Relaxed structures from a DFT study of perovskite SrZrO3 with 1 Mg for Zr and 2 Nb for Zr in 8 formula units; lowest arrangement found, stress-free

They can include metastable forms, forms that only their symmetry keeps from distorting, and reference structures, such as a clean host or a free molecule. Many lattices were held, and may come from another functional. Learned potentials proposed many of the starting structures, and made any amorphous part.

A crystal, started in the perovskite structure (MgNb2Sr8Zr5O24), relaxed in PBEsol with the lattice free:
{"group": "P-1", "cell": {"a": 8.095, "b": 8.099, "c": 8.115, "alpha": 89.91, "beta": 89.67, "gamma": 89.98}, "sites": [["Mg", "1e", 0.5, 0.5, 0], ["Nb", "1d", 0.5, 0, 0], ["Nb", "1h", 0.5, 0.5, 0.5], ["O", "2i", 0.0286, 0.5485, 0.7478], ["O", "2i", 0.0296, 0.7491, 0.4424], ["O", "2i", 0.0383, 0.9514, 0.7508], ["O", "2i", 0.0399, 0.248, 0.9617], ["O", "2i", 0.2506, 0.5308, 0.0278], ["O", "2i", 0.2524, 0.0462, 0.4643], ["O", "2i", 0.2568, 0.4591, 0.4727], ["O", "2i", 0.2568, 0.9691, 0.0373], ["O", "2i", 0.4545, 0.7443, 0.5166], ["O", "2i", 0.4634, 0.0246, 0.7553], ["O", "2i", 0.474, 0.4771, 0.7384], ["O", "2i", 0.4761, 0.2384, 0.0256], ["Sr", "2i", 0.24, 0.2574, 0.2291], ["Sr", "2i", 0.2466, 0.2558, 0.7387], ["Sr", "2i", 0.2694, 0.7393, 0.7755], ["Sr", "2i", 0.2704, 0.7388, 0.2479], ["Zr", "1a", 0, 0, 0], ["Zr", "1b", 0, 0, 0.5], ["Zr", "1c", 0, 0.5, 0], ["Zr", "1f", 0.5, 0, 0.5], ["Zr", "1g", 0, 0.5, 0.5]]}

A crystal, started in the perovskite structure (MgNb2Sr8Zr5O24), relaxed in r2SCAN+rVV10 with the lattice free:
{"group": "P-1", "cell": {"a": 8.11, "b": 8.116, "c": 8.128, "alpha": 89.94, "beta": 89.85, "gamma": 89.99}, "sites": [["Mg", "1e", 0.5, 0.5, 0], ["Nb", "1d", 0.5, 0, 0], ["Nb", "1h", 0.5, 0.5, 0.5], ["O", "2i", 0.0243, 0.5488, 0.7479], ["O", "2i", 0.0305, 0.749, 0.4435], ["O", "2i", 0.0344, 0.248, 0.9593], ["O", "2i", 0.0385, 0.9518, 0.7509], ["O", "2i", 0.2515, 0.5266, 0.0236], ["O", "2i", 0.2525, 0.0458, 0.4643], ["O", "2i", 0.257, 0.4591, 0.4771], ["O", "2i", 0.2571, 0.9731, 0.0379], ["O", "2i", 0.4554, 0.7442, 0.5136], ["O", "2i", 0.4629, 0.0202, 0.7555], ["O", "2i", 0.4784, 0.239, 0.0205], ["O", "2i", 0.4785, 0.4813, 0.739], ["Sr", "2i", 0.2436, 0.2584, 0.2299], ["Sr", "2i", 0.2488, 0.2564, 0.7422], ["Sr", "2i", 0.2682, 0.7388, 0.7728], ["Sr", "2i", 0.2682, 0.7383, 0.2452], ["Zr", "1a", 0, 0, 0], ["Zr", "1b", 0, 0, 0.5], ["Zr", "1c", 0, 0.5, 0], ["Zr", "1f", 0.5, 0, 0.5], ["Zr", "1g", 0, 0.5, 0.5]]}

A crystal, started in the perovskite structure (MgNb2Sr8Zr5O24), relaxed in LDA with the lattice free:
{"group": "P-1", "cell": {"a": 8.024, "b": 8.026, "c": 8.045, "alpha": 89.91, "beta": 89.66, "gamma": 89.98}, "sites": [["Mg", "1e", 0.5, 0.5, 0], ["Nb", "1d", 0.5, 0, 0], ["Nb", "1h", 0.5, 0.5, 0.5], ["O", "2i", 0.0295, 0.5506, 0.7479], ["O", "2i", 0.0305, 0.7491, 0.4397], ["O", "2i", 0.0402, 0.9495, 0.7508], ["O", "2i", 0.0411, 0.2481, 0.9603], ["O", "2i", 0.2513, 0.5311, 0.0285], ["O", "2i", 0.2524, 0.0488, 0.4628], ["O", "2i", 0.2568, 0.9688, 0.0394], ["O", "2i", 0.2568, 0.4569, 0.472], ["O", "2i", 0.4521, 0.7443, 0.5163], ["O", "2i", 0.4615, 0.0246, 0.7553], ["O", "2i", 0.4734, 0.477, 0.7394], ["O", "2i", 0.4759, 0.2395, 0.0254], ["Sr", "2i", 0.2392, 0.2578, 0.2278], ["Sr", "2i", 0.2464, 0.2558, 0.7377], ["Sr", "2i", 0.2707, 0.739, 0.7765], ["Sr", "2i", 0.2717, 0.7386, 0.2478], ["Zr", "1a", 0, 0, 0], ["Zr", "1b", 0, 0, 0.5], ["Zr", "1c", 0, 0.5, 0], ["Zr", "1f", 0.5, 0, 0.5], ["Zr", "1g", 0, 0.5, 0.5]]}
